We ran r²SCAN+rVV10 on tricarbonyl(trimethylenemethane)ruthenium adsorbed on a full inhibitor layer of phenol (bound by phenol → C6H5O* + H*; 1.7 per nm²), less one molecule per cell, on a-Si₃N₄ with 4.3 NH₂/nm² and 4.3 NH/nm² (1.16 nm² cell) (remark: not checked against measurements; one patch of a glass that a learned potential made; the slab has a lower form) and found that its energy of molecular adsorption, with negative values meaning bound is -0.74 eV.

We ran r²SCAN+rVV10 on H2 adsorbed on AlN(0001), with NH2 on three in four of the top Al atoms and NH3 on the rest, carrying the product of Ru(C6H6)(chd) → Ru(C6H6)* + chd (1.00 nm² cell) (remark: not checked against measurements; its electronic state is in doubt; the polar slab has an unscreened field; the precursor's own reaction is doubtful; the reference surface relaxed to a lower form) and found that its energy of molecular adsorption, with negative values meaning bound is -0.07 eV.

When tetrakis(dimethylamido)hafnium adsorbed on a full inhibitor layer of ethanol (bound by EtOH + OH* → C2H5O* + H2O; 5.7 per nm²), less one molecule per cell, on wurtzite CoO(0001) with 5.7 bridging OH per nm² (a model of cobalt's native oxide) (1.40 nm² cell) is calculated with optB88-vdW//r²SCAN+rVV10 (remark: not checked against measurements; this method nearly closes the oxide's gap), the energy of molecular adsorption, with negative values meaning bound is -0.85 eV.

When MoO2Br2 adsorbed on distorted bare cubic TaN(100) surface (1.54 nm² cell) is calculated with r²SCAN+rVV10 (remark: not checked against measurements; the ideal slab's distortion is peculiar to this cell), the energy of molecular adsorption, with negative values meaning bound is -6.75 eV.